First-principles data

r2SCAN gives neutral antisite silicon on the ruthenium sublattice (SiRu) (14-fold site) in Ru₅WSi₄ in P4/mmm, tetragonal (40-atom supercell) an average nearest-neighbor outward relaxation at the defect site of 0.029 angstrom and a largest displacement of a host atom of 0.112 angstrom. HISS+SOC predicts that a (110) slab of BeGeN₂ (film thickness ~7 Å, plane indexed on the ordered lattice, Ca replacing the outermost Be atoms) has a theoretical energy gap of 2.5 eV. r2SCAN+rVV10 gives tellurium substituting for phosphorus (TeP) in AlGaPAs in P3m1, trigonal (1/9 substitution) a theoretical max. energy gap near EF of 1.374 eV and a theoretical energy gap between occupied and unoccupied states of 0.000 eV. HSEsol predicts that the (001) Zr₂MgN₃ surface in Pnma, orthorhombic (9.5 Å thick film) (remark: doubtful: it includes the strain energy of another functional's geometry) has an E_surf of 2.7 J m-2.